First-principles data

| Compound | Space group | System | Method | Remark | Result |
|---|---|---|---|---|---|
| CaLaAuSi3 | Amm2 | - | LDA | - | volume per atom 20.9 A^3/atom |
| monoclinic Cd3SSeTe | Cm, #8 | ordered Cm structure with 57% unlike-atom pairs | PBE+D3(BJ) | - | computed E_g 0.60 eV |
| brownmillerite Sr2In2O5 | Ima2, #46 | uniaxial [001] strain of -1% | PBE | - | computed E_g^dir 0.961 eV |
| orthorhombic GeSi7 | Amm2, #38 | -0.5% (100) biaxial strain | PBEsol | - | first-shell Si bond distance (max.) 2.388 angstrom |
| α-LaC2 | - | uniaxial [001] strain of -0.8% | r2SCAN | without LO-TO splitting | highest-frequency Γ mode without LO–TO splitting 1698 cm^-1 |
| cubic SbTe | Fm-3m, #225 | input structure in space group R-3m | PBE+D3(BJ) | - | crystal density 6.828 g/cm³; mean nearest-neighbour distance 3.118 angstrom; a-axis lattice constant 6.237 angstrom; minimum distance from Sb to any other atom 3.118 angstrom |
| orthorhombic W2SSe3 | Pmn2_1, #31 | - | rev-vdW-DF2 | - | volume per atom 20.0 A^3/atom |
| MgCd3Zn3Se7 | R3m | - | PBEsol | - | computed E_g 0.77 eV |
| hexagonal NbMoN2 | P-6, #174 | - | PBEsol | doubtful | mean first-shell distance ⟨R⟩ for the Nb site 2.117 angstrom |
| KAlMo2O8 | P-3m1 | -2.4% biaxial strain in the (0001) plane | PBE | doubtful | average electron effective mass 3.31 m_e |
| tetragonal ScGaAl2P4 | P4/mmm, #123 | +3% (001) biaxial strain | PBE+D2 | - | electronic density of states near the Fermi level (within about 0.2 eV) 0.286 states/eV per atom |
| trigonal ZnHgSeTe | P3m1, #156 | - | PET-MAD-S 1.6 (machine-learned potential) | - | Voigt–Reuss–Hill shear modulus 19.47 GPa; aggregate Young's modulus Y (VRH) 51.34 GPa; elastic tensor component C11 72.32 GPa; elastic tensor component C12 35.73 GPa; elastic tensor component C13 28.44 GPa; elastic tensor component C33 95.37 GPa |